Simulation summary

[DFT-r2SCAN] AcRh2Si2(001) surface (space group No. 14): vacuum work function = 2.70 eV
[DFT-r2SCAN] Hf2Al(10-12) surface (space group No. 194): surface energy σ = 1.98 J m⁻²
[r²SCAN+rVV10] La3GeTe2 (space group No. 70): modulus of elasticity in shear = 33 GPa, modulus of elasticity in tension = 85 GPa
[DFT-r2SCAN] CeSi(001) surface (space group No. 141), slab: large: DFT-r2SCAN adsorption energy of atomic nitrogen = -1.45 eV
[DFT-r2SCAN] ZrTaSi (space group No. 139): modulus of elasticity in shear = 73.8 GPa, modulus of elasticity in tension = 192 GPa
[r²SCAN+rVV10] Cs2LiMgAsTe (space group No. 11): atomic volume = 32.2 Å3/atom
[G0W0 with spin-orbit coupling] Se4S (space group No. 154): theoretical band gap = 2.40 eV
[HSEsol] W2FeOsGe2 (space group No. 115): theoretical minimum direct band gap = 1.13 eV, theoretical energy gap including spin-orbit interaction = 0.38 eV, density = 13.62 g/cm³, formation energy with respect to competing phases = 270 meV per atom
[DFT-HSE06] LaLuTeO6 (space group No. 19): theoretical band gap = 5.10 eV
[DFT-r2SCAN] Ba2RhTaO6 (space group Fm-3m): density = 8.18 g/cm³, formation energy with respect to competing phases = 17 meV per atom, cohesive energy = 6.19 eV/atom
[DFT-r2SCAN] Bi3GeVMoO12 (space group No. 1): bulk modulus B0 = 74 GPa
[r²SCAN+rVV10] CdCO3·H2O (space group No. 15): net magnetic moment μ = 0.00 μB per atom
[DFT-r2SCAN] CsPd3PtTe2 (space group No. 38): E_f = -0.46 eV/atom
[r²SCAN+rVV10] Sr2ZnGe2OSe6 (space group No. 113): net magnetic moment μ = 0.00 μB per atom
[DFT-r2SCAN] Zr3SnO8 (space group P-4m2), (112) surface: surface energy σ = 1.35 J m⁻²
[band alignment in G0W0 (on r²SCAN's bands)] GeP2S6 (space group R3), (0001) surface: G0W0 ionization potential of the most stable surface = 7.24 eV, E_vac − E_CBM (G_0W_0) = 5.27 eV
[r²SCAN+rVV10] Zr15Ag2Hg2Sb(100) surface (space group No. 84): vacuum work function = 3.80 eV
[DFT-r2SCAN] Sc3Zr4Ir4Cu3Sn3Sb4(20-1) surface (space group No. 5): ionisation energy = 4.02 eV
[DFT-PBEsol] B5CN4 (space group Pmma), (103) surface: surface energy σ = 3.41 J m⁻²
[DFT-r2SCAN] Ti3Au2C2 (space group R-3m): density = 9.92 g/cm³, formation energy with respect to competing phases = -10 meV per atom, cohesive energy = 5.94 eV/atom, density of states at the Fermi level = 0.48 per eV per atom
[r²SCAN+rVV10] AsO (space group No. 14): density = 4.59 g/cm³, formation energy with respect to competing phases = 170 meV per atom, cohesive energy = 3.87 eV/atom
[r²SCAN+rVV10] ScGaS3(10-11) surface (space group No. 159) (remark: perhaps lowered by a distortion): surface energy σ = 0.85 J m⁻²
[r²SCAN+rVV10] MgNi4Th6N11 (space group No. 71) (remark: the magnetic order is undecided): max. atomic moment = 0.12 μB, magnetization = 0.01 T, modulus of the electron spin polarization P(EF) = 1 %, energy gain of the FM state over the most stable alternative spin configuration = 1 meV per magnetic atom
[DFT-r2SCAN] V5Mn4Fe(10-17) surface (space group No. 166): vacuum work function = 4.16 eV